compound & space group & case & method & remark & result \\
\hline
In4AlGa5As8Bi2 & No. 5 & shear strain of +1.5% between the [010] and [100] directions & r²SCAN & - & theoretical electronic band gap 0.00 eV \\
Co5SnAs2 & Immm & - & HSE12s & - & near-Fermi-level density of states (DOS, window half-width ≈ 0.2 eV) 0.189 states/eV per atom; spin polarisation near the Fermi level 54.50 %; maximum local spin moment 2.488 Bohr magnetons \\
C12H8AgN5S3 & No. 5 & - & vdW-DF & doubtful: it includes the strain energy of another functional's geometry & E_f 0.13 eV atom⁻¹ \\
Cd5Pb3S7Te & Cm & - & M11 & - & theoretical minimum direct band gap 6.982 eV; optical transition energy (median) 10.14 eV \\
Zn17Ce2 & No. 166 & - & PBEsol+SOC & - & total magnetic moment per atom 0.06 μ_B/atom \\
K2LiP & Cmcm & - & PET-MAD-S 1.6 (machine-learned potential) & - & G_H 8.39 GPa; Young's modulus (Voigt–Reuss–Hill average) 21.98 GPa; Hill-averaged Poisson ratio 0.310; longitudinal sound speed in the polycrystalline material 4.234 km s⁻¹; polycrystalline transverse sound velocity 2.220 km s⁻¹; Debye temperature from elastic constants 242.5 K \\
FeZr2Si2 & No. 12 & - & PET-OMat-S (machine-learned potential) & without LO-TO splitting & maximum zone-center phonon frequency (no LO-TO splitting) 436 cm⁻¹ \\
CdCa2BaSi2O8 & No. 164 & - & PBEsol & - & E_f -2.76 eV atom⁻¹ \\
SnCdPb2Te4 & No. 160 & -1% [0001] uniaxial strain & HSE06 & - & lattice constant a 4.524 angstrom; lattice constant c 43.42 angstrom; mass per unit volume 7.482 g cm⁻³; ⟨ε_⊥⟩ 0.332 % \\
CrNaTe2 & No. 166 & - & PET-OMat-S (machine-learned potential) & - & lowest ω_opt(Γ) (< 0 if imaginary) -68.43 cm⁻¹ \\
Zn2ZrSb & No. 119 & - & PBEsol & - & average volume per atom 18.1 Å3/atom \\
V2ZrSe4Te2 & No. 156 & FM state & LDA & - & near-Fermi-level density of states (DOS, window half-width ≈ 0.4 eV) 0.743 states/eV per atom; spin polarisation near the Fermi level 38.62 %; maximum local spin moment 1.144 Bohr magnetons \\
ordered AuCd0.5Zn0.5 & No. 123 & relaxed from Cmmm & PBEsol & doubtful & mean magnitude of the group velocity on the Fermi surface 14.02 10⁵ m/s; relative total energy (P4/mmm phase taken as zero) 45.76 meV per atom \\
CH4 & No. 217 & - & r²SCANh & - & theoretical minimum direct band gap 9.285 eV \\
ZnPbMg2Se4 & No. 6 & - & HSE06 & - & average volume per atom 27.5 Å3/atom \\
Al4CuCo3 & No. 10 & - & PET-OMat-S (machine-learned potential) & - & bulk modulus 149 GPa \\